Calculated properties

monoclinic HfO2 [P21/c], Ir on Hf's site, charge -2, spin 1/2, about C1 symmetry, nucleus: Ir with 4 O at 1.93 to 2.08 Å and 1 Hf at 2.85 Å, part of the defect and with the most spin | r²SCAN on HSE06 geometries (remark: transition-metal guests' couplings missed their lab check; this charge is never the stable one; the orbital term is left out, and may be large; the isotropic part lacks core polarization; in a test radical the isotropic part was over 25% off the all-electron value) | anisotropic ¹⁹³Ir hyperfine constant b (A∥ = a + 2b): -18.9 MHz
α-quartz SiO2 [P3221], interstitial Ir, charge +2, spin 1/2, about C1 symmetry, nucleus: Ir with 5 O at 2.01 to 2.47 Å, part of the defect and with the most spin | DD-PBE0 on HSE06 geometries (remark: transition-metal guests' couplings missed their lab check; the orbital term is left out, and may be large; the isotropic part lacks core polarization) | anisotropic ¹⁹³Ir hyperfine constant b (A∥ = a + 2b): 15.0 MHz